DFT results

zinc blende SrO (F-43m) | AM05 | G_VRH: 15.32 GPa | VRH-averaged elastic modulus E: 42.52 GPa | ΔE relative to the B1 phase: 151.9 meV/atom | aggregate shear-wave velocity V_S: 1.958 km/s | Debye temperature (elastic): 236.8 K [measured: SrO (Fm-3m): shear modulus = 58.7 GPa; SrO (cubic, Fm-3m): Young's modulus = 143 GPa (293 K, polycrystal average from single-crystal data); SrO (rock salt, Fm-3m): transverse speed of sound = 3.435 km/s (single crystal, 298 K, Hill average from single-crystal constants, ultrasonic pulse), Debye temperature = 438.5 K (296 K, from elastic constants, Hill average of single-crystal elastic constants, ultrasonic pulse)]
Hf7Co6 (R-3m) | MACE-MPA-0 (machine-learned potential) | G_VRH: 53.54 GPa | VRH-averaged elastic modulus E: 143.8 GPa | C11: 258.4 GPa | C12: 96.39 GPa | C13: 102.7 GPa | C33: 256.6 GPa
SrCaNi2Al6 (Amm2) | PET-OMat-S (machine-learned potential) | G_VRH: 32.06 GPa | VRH-averaged elastic modulus E: 83.37 GPa | Voigt-Reuss-Hill Poisson ratio ν_VRH: 0.300 | polycrystalline longitudinal sound velocity: 5.658 km/s | aggregate shear-wave velocity V_S: 3.022 km/s | Debye temperature (elastic): 375.0 K
Ta4NbC4 (I4/m) | MACE-MPA-0 (machine-learned potential) | G_VRH: 163.4 GPa | VRH-averaged elastic modulus E: 414.2 GPa | C11: 502.0 GPa | C12: 173.1 GPa | C13: 172.6 GPa | C33: 641.9 GPa
Ti4Co2AgIn4 (P2/m) | SevenNet-l3i5 (machine-learned potential) | G_VRH: 28.89 GPa | VRH-averaged elastic modulus E: 78.38 GPa | Voigt-Reuss-Hill Poisson ratio ν_VRH: 0.357 | polycrystalline longitudinal sound velocity: 4.201 km/s | aggregate shear-wave velocity V_S: 1.983 km/s | Debye temperature (elastic): 253.5 K
TiTaFePt (F-43m) | EAM (force field) | G_VRH: 26.71 GPa | VRH-averaged elastic modulus E: 76.14 GPa | C11: 173.6 GPa | C12: 168.3 GPa | C44: 76.67 GPa | Voigt-Reuss-Hill Poisson ratio ν_VRH: 0.425
ordered Sn0.4375Ge0.4375Si0.125 (P3m1) | SevenNet-l3i5 (machine-learned potential) | G_VRH: 18.34 GPa | VRH-averaged elastic modulus E: 49.26 GPa | C11: 75.97 GPa | C12: 37.89 GPa | C13: 39.10 GPa | C33: 86.32 GPa
Zr7Te (Fm-3m) | MACE-MPA-0 (machine-learned potential) | G_VRH: 28.13 GPa | VRH-averaged elastic modulus E: 77.71 GPa | C11: 120.4 GPa | C12: 103.5 GPa | C44: 59.24 GPa | Voigt-Reuss-Hill Poisson ratio ν_VRH: 0.381
Co6PtNi (Pmm2) | MACE-MPA-0 (machine-learned potential) | G_VRH: 93.02 GPa | VRH-averaged elastic modulus E: 242.9 GPa | Voigt-Reuss-Hill Poisson ratio ν_VRH: 0.305 | polycrystalline longitudinal sound velocity: 5.538 km/s | aggregate shear-wave velocity V_S: 2.931 km/s | Debye temperature (elastic): 430.3 K
ZrMnGaC (P-6m2) | PET-OMat-S (machine-learned potential) | G_VRH: 77.59 GPa | VRH-averaged elastic modulus E: 195.2 GPa | C11: 232.4 GPa | C12: 90.03 GPa | C13: 88.08 GPa | C33: 214.2 GPa
LaRuSi2 (Cmcm) | SevenNet-l3i5 (machine-learned potential) | G_VRH: 38.74 GPa | VRH-averaged elastic modulus E: 103.1 GPa | Voigt-Reuss-Hill Poisson ratio ν_VRH: 0.330 | polycrystalline longitudinal sound velocity: 4.942 km/s | aggregate shear-wave velocity V_S: 2.488 km/s | Debye temperature (elastic): 307.8 K
NiAuCu2In8 (I4/mmm) | GGA-PBEsol | G_VRH: 32.71 GPa | VRH-averaged elastic modulus E: 86.08 GPa | C11: 112.1 GPa | C12: 62.78 GPa | C13: 56.87 GPa | C33: 123.9 GPa